hexagonal MnNiGe [P63/mmc, No. 194] by PET-OMat-S (machine-learned potential) => energy of formation -0.24 eV/atom